{"formula": "C12H21F2NO3S", "sg": "P21", "xc": "r2SCAN+rVV10", "cell volume per atom [Å3/atom]": 8.9}
{"formula": "LaMgGe", "sg": "Pnma", "xc": "r²SCAN", "nearest-neighbour bond length d(Mg–Ge) [angstrom]": 2.77, "nearest-neighbour bond length d(La–Ge) [angstrom]": 3.21}
{"formula": "Mg3HfIr4", "sg": "P4/mmm", "xc": "r²SCAN", "ε1 at 633 nm": 0.24, "imaginary part of the dielectric function at 633 nm": 24}
{"formula": "Cu2ZrGa", "sg": "Fm-3m", "xc": "r²SCAN", "compression modulus [GPa]": 142}
{"formula": "PaRuPt2", "sg": "P4/mmm", "xc": "r²SCAN", "g(EF) [per eV per atom]": 0.82}
{"formula": "BiCd4O(BO3)3", "sg": "Cm", "xc": "r2SCAN shifted to the HSE06 gap+SOC", "refractive index at 12° from [001] at a wavelength of 589 nm": 2.01, "nb(589 nm)": 2.03, "n(589 nm) at 22° from the a axis": 2.06}
{"formula": "Sr4Ir3C5", "sg": "C2/m", "xc": "r²SCAN", "second-order elastic constant C46 [GPa]": 2.6}
{"formula": "RbSrDyCl6", "sg": "P-31c", "xc": "r2SCAN+rVV10 shifted to the HSE06 gap", "remark": "4f levels left out", "direct-transition absorption onset at α = 1 × 10⁴ cm⁻¹ [eV]": 6.98, "calculated absorption onset energy minus bandgap [eV]": 0.05, "direct-transition absorption onset at α = 10 × 10⁴ cm⁻¹ [eV]": 7.07, "linear absorption coefficient (direct transitions, 589 nm) [per μm]": 0.00, "photovoltaic efficiency limit of a 0.5 μm film from direct optical transitions [%]": 0.0}
{"formula": "Tb2Pd2In", "sg": "P4/mbm", "xc": "r²SCAN", "number of 5d electrons per terbium atom in filled states": 2.0, "Tb 5d-band center vs. EF (occupied states) [eV]": -2.46, "number of 4d electrons per palladium atom in filled states": 9.3, "Pd 4d-band center vs. EF (occupied states) [eV]": -3.43, "number of 5s electrons per indium atom in filled states": 1.2, "In 5s-band center vs. EF (occupied states) [eV]": -5.66}
{"formula": "FeAl3", "sg": "Cmcm", "xc": "r²SCAN", "ρλ figure of merit along the worst transport axis [×10⁻¹⁶ Ω m²]": 41.2}
{"formula": "RbI2", "sg": "I4/mmm", "xc": "r2SCAN+rVV10", "dNN(I–I) [angstrom]": 2.89, "nearest-neighbour bond length d(Rb–I) [angstrom]": 3.63}
{"formula": "C13H13NO", "sg": "P-1", "xc": "HSE", "calculated direct band gap [eV]": 4.51, "calculated E_gap with SO coupling [eV]": 4.50}
{"formula": "CrCuAl2", "sg": "P4/mmm", "xc": "r²SCAN", "C_abs/V of a small sphere in water (400–700 nm) [μm²/μm³]": 13, "C_abs/V of a small sphere in water (700–1350 nm) [μm²/μm³]": 5.7}
{"formula": "NaZnSbS3", "sg": "P21/m", "xc": "r2SCAN+rVV10", "convex hull distance ΔE_hull [meV atom⁻¹]": 97, "cohesive energy [eV/atom]": 3.24, "crystallographic density Dx [g/cm3]": 3.31, "formation energy with SOC [eV/atom]": -0.765}
{"formula": "NaLi2TlF6", "sg": "R3", "xc": "r²SCAN", "number of 6s electrons per thallium atom in filled states": 0.6, "Tl 6s-band center vs. VBM (occupied states) [eV]": -4.31, "number of 6p electrons per thallium atom in filled states": 0.5, "Tl 6p-band center vs. VBM (occupied states) [eV]": -2.21, "number of 2p electrons per fluorine atom in filled states": 5.7, "F 2p-band center vs. VBM (occupied states) [eV]": -1.18}
{"formula": "YMnO3", "sg": "P63cm", "lab value": "refractive index 4 (hexagonal, far infrared, 15 to 50 cm-1, far-infrared transmission)", "xc": "r2SCAN+U shifted to the HSE06 gap", "refractive index n (λ → ∞)": 2.07, "high-frequency dielectric constant ε∞": 4.30, "refractive index at a wavelength of 589 nm": 2.18, "birefringence in the long-wavelength limit": 0.086, "double refraction for 589 nm light": 0.038, "direct-transition absorption onset at α = 1 × 10⁴ cm⁻¹ [eV]": 2.59}